Calculated properties

N2H4* → 2 NH2* on Cp-precovered Rh(111) (1.3 Cp/nm²), 1.57 nm² surface supercell
functional: RPBE//rev-vdW-DF2
remark: not checked against measurements
surface reaction energy ΔE, each adsorbate in its own cell: -1.30 eV